{"compound": "α-cristobalite SiO2(101) with 4.9 single silanols per nm²", "system": "Cl atom (in C4H9Cl2HfO; bonded to Hf; one of 2 alike) of the adsorbed product of the step O-HfCl3* + tBuOH → O-HfCl2(OtBu)* + HCl (earlier: HfCl4 binds at O-H and loses Cl as HCl), coverage 0.61 per nm²", "method": "HSE06 ΔSCF on r2SCAN+rVV10 geometries", "remark": "not checked against measurements; the product may have lower forms", "Cl 2p3/2 XPS chemical shift referenced to the Cl atom bonded to Hf in the free HfCl4 molecule [eV]": -1.74}
{"compound": "p(2×2) asymmetric-dimer reconstruction of clean Si(100)", "system": "Cl atom (in Cl2Nb; bonded to Nb; one of 2 alike) of reacted NbCl5 (split into Cl2Nb (on Si) and 3 × Cl (on Si)), coverage 0.85 per nm²", "method": "HSE06 ΔSCF on r2SCAN+rVV10 geometries", "remark": "not checked against measurements; other products may be lower; less sure, as electrons probably drifted into a level that the hole pulls down", "ΔBE(Cl 2p3/2) relative to the site-averaged value for Cl bonded to Nb in gas-phase NbCl5 [eV]": -2.06}